First-principles data

- Hf2RhAl3 (space group No. 166): r2SCAN+rVV10 mass per unit volume 9.06 g/cm3, decomposition energy (negative if stable) -16 meV per atom, cohesive energy per atom 5.81 eV atom⁻¹, DOS at E_F 0.62 per eV per atom
- SrZnF4 (space group No. 141): r2SCAN computed E_gap 5.6 eV